First-principles data

r2SCAN+rVV10 predicts that RbSbSeS (P-1) has a number of 4p electrons per rubidium atom in filled states of 6.0, an occupied Rb 4p band center relative to the valence band maximum of -10.33 eV, a number of 5s electrons per antimony atom in filled states of 1.8, an occupied Sb 5s band center relative to the valence band maximum of -8.25 eV, a number of 5p electrons per antimony atom in filled states of 2.6 and a number of 4p electrons per selenium atom in filled states of 4.7. r2SCAN+U predicts that Cu₃Fe₂Se₆O₁₈ (No. 14) has a number of 2p electrons per oxygen atom in filled states of 5.0 and an occupied O 2p band center relative to the valence band maximum of -3.04 eV. r2SCAN+rVV10 gives Bi₃Sr (No. 71) a number of 6s electrons per bismuth atom in filled states of 1.9, a Bi 6s-band center vs. EF (occupied states) of -10.77 eV, a number of 6p electrons per bismuth atom in filled states of 3.5 and a Bi 6p-band center vs. EF (occupied states) of -2.41 eV. r2SCAN gives Be₂LiKAs₂ (No. 164) a number of 3p electrons per potassium atom in filled states of 6.0, an occupied K 3p band center relative to the valence band maximum of -14.58 eV, a number of 4s electrons per arsenic atom in filled states of 1.3, an occupied As 4s band center relative to the valence band maximum of -10.44 eV, a number of 4p electrons per arsenic atom in filled states of 4.0 and an occupied As 4p band center relative to the valence band maximum of -2.25 eV.